We ran r2SCAN+rVV10 on ordered Ga0.75Al0.25Sb0.25As0.75 (space group P3m1) and found that its energy of formation is -0.4 eV per atom.